When BaSr3SeTe3 [Amm2] is calculated with TPSSh, the calculated band gap is 2.34 eV.
We ran vdW-DF-cx on MgSc5Cu3Ni3 [Imm2] and found that its calculated band gap is 0.00 eV.